Simulation summary

With r²SCAN, we obtain for Ca2Zr4C3O3 (space group P21/m) a theoretical E$_{g}$ of 0.00 eV.
Calculations on Be$_{2}$SbI (space group Pna2$_{1}$) with HSE yield a theoretical E$_{g}$ of 2.54 eV.
With HSE, we obtain for LaRu$_{2}$SiN (space group Cmcm) a theoretical E$_{g}$ of 0.00 eV.
Calculations on Ca$_{9}$(HTe)(OH)$_{17}$ (space group Cm) with HSE yield a theoretical E$_{g}$ of 4.35 eV.
With DD-RSH-CAM with spin-orbit coupling, we obtain for beryllium tungsten nitride (BeWN$_{2}$) (space group P6$_{3}$mc) a theoretical E$_{g}$ of 1.76 eV.
Calculations on intermetallic CaNi$_{10}$Zn$_{19}$ (space group P-1) with r²SCAN yield a theoretical E$_{g}$ of 0.00 eV.
Calculations on V4SiC3 (space group P63/mmc) with r²SCAN yield a theoretical E$_{g}$ of 0.00 eV.
With r2SCAN+rVV10, we obtain for HfI$_{2}$Cl$_{2}$ (space group Cmmm) a theoretical E$_{g}$ of 0.65 eV.
With HSE, we obtain for lithium gold oxide (LiAuO$_{2}$) (space group P4$_{2}$/mmc) a theoretical E$_{g}$ of 2.78 eV.
With HSE, we obtain for potassium iridium oxide (KIrO$_{4}$) (space group I4$_{1}$/a) a theoretical E$_{g}$ of 2.12 eV.
With HSE, we obtain for CuGePSe (space group Pca21) a theoretical E$_{g}$ of 1.03 eV.
Calculations on cerium platinum zirconium oxide (Ce$_{3}$PtZrO$_{9}$) (space group Fmmm) with HSE yield a theoretical E$_{g}$ of 1.89 eV.
Calculations on BaAg$_{2}$SiS$_{4}$ (space group I-42m) with DD-r2SCANH with spin-orbit coupling yield a theoretical E$_{g}$ of 2.54 eV. As measured, it has a band gap of 2.2 eV (tetragonal).
Calculations on lanthanum bismuth oxide (La$_{10}$Bi$_{8}$O$_{27}$) (space group P1) with HSE yield a theoretical E$_{g}$ of 2.23 eV.
Calculations on Na$_{3}$TlLa$_{3}$YSe$_{8}$ (space group R-3m) with r2SCAN+rVV10 yield a theoretical E$_{g}$ of 1.67 eV.
Calculations on silver tantalum sulfide (AgTaS$_{3}$) (space group Cmcm) with HSE yield a theoretical E$_{g}$ of 0.39 eV.
With HSE, we obtain for Nb$_{3}$VO$_{6}$(SO$_{4}$)$_{4}$ (space group P-1) a theoretical E$_{g}$ of 4.16 eV.
Calculations on Cd2Ta2O7 (space group Fd-3m) with DD-r2SCANH with spin-orbit coupling yield a theoretical E$_{g}$ of 4.25 eV. In the lab, it shows a band gap of 3.35 eV.
With HSE, we obtain for Pb5Ti4O13 (space group Pmmn) a theoretical E$_{g}$ of 3.22 eV.
With HSE, we obtain for strontium neodymium oxide (Sr$_{2}$Nd$_{2}$O$_{5}$) (space group Cmcm) (remark: 4f levels left out) a theoretical E$_{g}$ of 4.43 eV.
With HSE, we obtain for Tl2TiF6 (space group R-3m) a theoretical E$_{g}$ of 5.77 eV.
Calculations on Ag$_{16}$Al$_{8}$B$_{7}$PSe$_{32}$ (space group P-4) with r2SCANh yield a theoretical E$_{g}$ of 1.66 eV.
Calculations on rubidium strontium hafnium oxide (Rb$_{2}$SrHfO$_{4}$) (space group P2/c) with DD-RSH-CAM with spin-orbit coupling yield a theoretical E$_{g}$ of 6.75 eV.
With r2SCAN+rVV10, we obtain for Rb4MgCl6 (space group R-3c) a theoretical E$_{g}$ of 5.44 eV.